DFT results

Compound & Case & Method & Remark & Result \\
\hline
β-Si3N4(0001) (clean, reconstructed surface) & recoil ejection of Si from the surface, kick 25° from the outward normal at a random open azimuth to the Si atom, which has 3 Si-N bonds to the surface and lies 0.66 Å below the highest atom, 1.50 nm² cell at 0 K, one trajectory after a recoil of 19.74 eV, the departing fragment being the kicked atoms with any ligands that hung on them, less any that have broken away & r²SCAN molecular dynamics & - & force opposing the fragment's departure at 44.63 fs 3.88 eV/Å; force opposing the fragment's departure at 58.71 fs 5.84 eV/Å; force opposing the fragment's departure at 76.83 fs 4.17 eV/Å; force opposing the fragment's departure at 93.91 fs 4.38 eV/Å \\
Si0.5Ge0.5(100) (2×1), H-capped on every dimer atom, with 3.3 nm⁻² of extra O added & recoil ejection of SiO2 from the surface, 16.15 eV recoil along the outward surface normal applied to SiO2 as a unit, bridging ligands included, 1 Si-Ge, 1 Si-O and 2 O-Si surface bonds, Si 2.69 Å beneath the topmost atom, 1.22 nm² supercell, T = 0 K, single MD trajectory, fragment taken as the kicked atoms with any ligands carried along, less any that detached & r²SCAN molecular dynamics & - & force opposing the fragment's departure at 7.64 fs 7.98 eV/Å; force opposing the fragment's departure at 16.3 fs 6.24 eV/Å; force opposing the fragment's departure at 25.28 fs 4.41 eV/Å; force opposing the fragment's departure at 37.28 fs 3.90 eV/Å; force opposing the fragment's departure at 50.78 fs 0.27 eV/Å; force opposing the fragment's departure at 65.63 fs 2.26 eV/Å \\
fluorinated α-Al2O3(0001), with 15.3 bridging F per nm², then modified (O replaced by 2 F: 0.7 per nm²) & recoil ejection of AlF from the surface, kick along the outward normal to the group AlF as a whole with ligands that it shared with its neighbours, which has 2 Al-O, 3 Al-F and 1 F-Al bonds to the surface and whose Al lies 3.50 Å below the highest atom, 1.37 nm² cell at 0 K, one trajectory after a recoil of 13.75 eV, the departing fragment being the kicked atoms with any ligands that hung on them, less any that have broken away & r²SCAN molecular dynamics & may be off, as the trajectory didn't conserve energy well & force opposing the fragment's departure at 81.6 fs 3.16 eV/Å; force opposing the fragment's departure at 102.02 fs 1.81 eV/Å; force opposing the fragment's departure at 131.64 fs -1.13 eV/Å; force opposing the fragment's departure at 165.58 fs 0.30 eV/Å; force opposing the fragment's departure at 365.52 fs 0.00 eV/Å \\
O-substituted monolayer MoS2 (2.9 O per nm² on S sites) & recoil ejection of MoO from the surface, 19.29 eV recoil along the outward surface normal applied to MoO as a unit, bridging ligands included, 4 Mo-S, 1 Mo-O and 2 O-Mo surface bonds, Mo 1.66 Å beneath the topmost atom, 1.40 nm² supercell, T = 0 K, single MD trajectory, fragment taken as the kicked atoms with any ligands carried along, less any that detached & r²SCAN molecular dynamics & - & force opposing the fragment's departure at 95.3 fs 5.34 eV/Å; force opposing the fragment's departure at 118.99 fs 0.42 eV/Å; force opposing the fragment's departure at 144.76 fs 2.68 eV/Å; force opposing the fragment's departure at 183.36 fs -0.85 eV/Å; force opposing the fragment's departure at 220.67 fs 0.61 eV/Å \\